DFT results

At the rVV10 level, a 2D sheet of HMnCl3 [P-1] (1-layer) (remark: not the ground state) shows a largest spin moment on one atom of 4.459 μB.